## hafnium solute at the Σ3[1-10](112) symmetrical tilt grain boundary in body-centered cubic molybdenum, solute coverage of one atom per 0.73 nm²
r2SCAN results
remark: only its sign was checked against measurements
Rice-Wang strengthening energy per solute atom (positive = strengthening, negative = embrittling), solute in its most stable site on either fracture surface: -0.51 eV
change in work of separation per unit area (solute at its most stable site on either fracture surface): -0.11 J m-2

## As replacing Si at the (114)[1-10] STGB in C11b MoSi2, solute coverage of one atom per 0.81 nm²
r2SCAN results
remark: not checked against measurements; the host has moments that may be an artifact; the fracture surfaces are metastable
Rice-Wang strengthening energy per solute atom (positive = strengthening, negative = embrittling), solute in its most stable site on either fracture surface: -1.35 eV
change in work of separation per unit area (solute at its most stable site on either fracture surface): -0.27 J m-2
segregation energy at the free surface for the solute in its preferred site on either fracture surface, zero at a substitutional site in bulk MoSi2 (negative = segregates): -1.92 eV

## interstitial F at the coincidence interface of Si-terminated NiSi2(111) with Ti-terminated TiN(111), interfacial solute density of one atom per 0.88 nm², 7:12 surface cells in coincidence at 10.9°, TiN side strained by -2.8% and -2.8%
r2SCAN results
remark: this method missed its lab check; an idealized interface, with no sites tried inside the TiN; the conductor would break within itself first
solute-induced change in the work of separation per solute atom in the Rice-Wang model, solute on the TiN side after fracture (negative = embrittling): -2.52 eV
ΔW_sep/A, solute on the TiN fracture surface: -0.46 J m-2

## Al3Sc(111)/SiO2(0001) coincidence interface (α-quartz, O-terminated), Si on Sc site, interfacial solute density of one atom per 0.87 nm², 3:4 surface cells in coincidence at 30°, SiO2 side strained by 1.7% and 1.7%
PBEsol results
remark: the same calculation in r2SCAN missed its lab check; an idealized interface, with no sites tried inside the SiO2; the partner has distorted; a lower structure may exist; the conductor would break within itself first; the fracture surfaces are metastable; the bare oxygen-rich face may have a lower form
solute-induced change in the work of separation per solute atom in the Rice-Wang model, solute on the Al3Sc side after fracture (negative = embrittling): -0.40 eV

## Mn_Al substitution at the CSL Σ5 (310)[001] symmetric tilt boundary in θ CuAl2, solute coverage of one atom per 0.91 nm²
r2SCAN results
remark: not checked against measurements
Rice-Wang strengthening energy per solute atom (positive = strengthening, negative = embrittling), solute in its most stable site on either fracture surface: 0.23 eV
change in work of separation per unit area (solute at its most stable site on either fracture surface): 0.04 J m-2
segregation energy at the free surface for the solute in its preferred site on either fracture surface, zero at a substitutional site in bulk CuAl2 (negative = segregates): -0.17 eV

## F solute atom in the Σ9 (114)/[1-10] symmetric tilt GB of face-centred cubic Ir, solute coverage of one atom per 1.25 nm²
PBEsol results
remark: only its sign in r2SCAN was checked against measurements; the parted cell's thin grains changed as it relaxed
Rice-Wang strengthening energy per solute atom (positive = strengthening, negative = embrittling), solute in its most stable site on either fracture surface: -3.36 eV

## B at the Σ7 (0001) twist grain boundary in hcp Ru, one solute atom per 1.33 nm²
r2SCAN results
remark: only its sign was checked against measurements
Rice-Wang strengthening energy per solute atom (positive = strengthening, negative = embrittling), solute in its most stable site on either fracture surface: 0.18 eV
change in work of separation per unit area (solute at its most stable site on either fracture surface): 0.02 J m-2

## indium at the coincidence-lattice interface of copper (111) with the tantalum-terminated (0001) face of WC-type TaN, interfacial solute density of one atom per 0.66 nm², 4:3 surface cells in coincidence at 30°, TaN side strained by -0.6% and -0.6%
RPBE results
remark: the same calculation in r2SCAN missed its lab check; an idealized interface, with no sites tried inside the TaN; the conductor would break within itself first
solute-induced change in the work of separation per solute atom in the Rice-Wang model, solute on the TaN side after fracture (negative = embrittling): -1.01 eV

## Ag at the Σ13 (431)[-111] symmetric tilt grain boundary in fcc Cu, solute coverage of one atom per 0.98 nm²
r2SCAN results
remark: only its sign was checked against measurements
ΔW_sep per solute atom (Rice-Wang), as-cleaved solute site, negative for embrittlement: 0.06 eV
work of separation with solute minus that without, per area (solute not moved to another surface site after cleavage): 0.01 J m-2

## As_Si at the coherent C54-TiSi2(001)/O-terminated SiO2(0001) (α-quartz) interface, a single solute atom per 0.59 nm², 1:1 in-plane cell ratio, misoriented by 0.1°, SiO2 strained -2.9%/-3.4%, shortest axis taken as a and longest as c
PBEsol results
remark: the same calculation in r2SCAN missed its lab check; an idealized interface, with no sites tried inside the SiO2; the conductor would break within itself first; the fracture surfaces are metastable; the bare oxygen-rich face may have a lower form
solute-induced change in the work of separation per solute atom in the Rice-Wang model, solute on the TiSi2 side after fracture (negative = embrittling): -0.54 eV

## substitutional Cl on the Sc site at the Σ5 (210)[001] symmetric tilt grain boundary in L1₂-ordered Al3Sc, solute coverage of one atom per 1.12 nm²
r2SCAN results
remark: not checked against measurements
Rice-Wang strengthening energy per solute atom (positive = strengthening, negative = embrittling), solute in its most stable site on either fracture surface: -3.12 eV
change in work of separation per unit area (solute at its most stable site on either fracture surface): -0.45 J m-2
segregation energy at the free surface for the solute in its preferred site on either fracture surface, zero at a substitutional site in bulk Al3Sc (negative = segregates): -4.44 eV

## B at the coherent interface of Ir(111) with Ru(0001), one solute atom per 0.77 nm², matched at 1:1 surface cells, rotated by 0°, Ru strained by 0.5% and 0.5%
r2SCAN results
remark: this method missed its lab check; an idealized interface, with no sites tried inside the Ru; the conductor would break within itself first
Rice-Wang ΔW_sep per solute, solute retained on the cleaved Ru surface (< 0 embrittling): -0.84 eV
change in work of separation per unit area (solute on the Ru fracture surface): -0.18 J m-2

## Si substituting for Al at the metastable form of the coincidence interface of IrAl(110) with O-terminated α-quartz SiO2(0001), interfacial solute density of one atom per 1.27 nm², 10:6 surface cells in coincidence at 0°, SiO2 side strained by 1.4% and -0.6%
RPBE results
remark: the same calculation in r2SCAN missed its lab check; an idealized interface, with no sites tried inside the SiO2; the partner has distorted; the clean interface may be only metastable; the conductor would break within itself first; the fracture surfaces are metastable; the bare oxygen-rich face may have a lower form
solute-induced change in the work of separation per solute atom in the Rice-Wang model, solute on the IrAl side after fracture (negative = embrittling): -0.45 eV

## C-segregated Ir(111)/TiN(001) coincidence interface, interfacial solute density of one atom per 1.02 nm², 16:11 surface cells in coincidence at 4.3°, TiN side strained by 3.6% and 0.3%
PBEsol results
remark: the same calculation in r2SCAN missed its lab check; an idealized interface, with no sites tried inside the TiN
solute-induced change in the work of separation per solute atom in the Rice-Wang model, solute on the TiN side after fracture (negative = embrittling): 2.26 eV

## interstitial N at the coincidence interface of Al3Sc(111) with Ti(0001), one solute atom per 0.87 nm², matched at 1:4 surface cells, rotated by 0°, Ti strained by -1.6% and -1.6%
PBEsol results
remark: the same calculation in r2SCAN missed its lab check; an idealized interface, with no sites tried inside the Ti; a lower, rearranged form isn't counted; the conductor would break within itself first
Rice-Wang ΔW_sep per solute, solute retained on the cleaved Ti surface (< 0 embrittling): -0.69 eV

## P substituting for Si at the Σ9 (221)[1-10] symmetric tilt grain boundary in fluorite CoSi2, solute coverage of one atom per 1.27 nm²
PBEsol results
remark: not checked against measurements
Rice-Wang strengthening energy per solute atom (positive = strengthening, negative = embrittling), solute in its most stable site on either fracture surface: -0.45 eV